DFT results

According to HSEsol, Y₂NiZnSi₂ (yttrium nickel zinc silicide) [Pmm2, No. 25] has a calculated band gap of 0.00 eV. At the HSE level, CsAgC₂ (cesium silver carbide) [P4₂/mmc, No. 131] shows a calculated band gap of 3.46 eV. At the GGA-PBEsol level, Ba₃NiO₄ (barium nickel oxide) [R3̄c, No. 167] shows a calculated band gap of 0.59 eV. According to B1WC, selenium dioxide [Pmc2₁, No. 26] has a calculated band gap of 5.06 eV.